{"compound": "PbPd₆Mn", "space_group": "R-3m", "method": "r2SCAN", "highest magnetic moment on any atom [μ_B]": 4.22, "μ0M [T]": 0.45, "magnitude of the spin polarisation P at the Fermi energy [%]": 22, "energy change from FM to the most stable non-FM ordering [meV per magnetic atom]": 4}
{"compound": "Ti₃O₄", "space_group": "C2/m", "method": "r2SCAN+U", "highest magnetic moment on any atom [μ_B]": 0.92, "μ0M [T]": 0.00, "energy change from FM to the most stable non-FM ordering [meV per magnetic atom]": -124}
{"compound": "VGaAc₂O₆", "space_group": "I4/m", "method": "HSE06", "highest magnetic moment on any atom [μ_B]": 1.50, "μ0M [T]": 0.00, "energy change from FM to the most stable non-FM ordering [meV per magnetic atom]": -6}
{"compound": "Nb6CoGa3", "space_group": "Amm2", "method": "r2SCAN", "highest magnetic moment on any atom [μ_B]": 1.43, "μ0M [T]": 0.00, "magnitude of the spin polarisation P at the Fermi energy [%]": 0.00, "energy change from FM to the most stable non-FM ordering [meV per magnetic atom]": -27}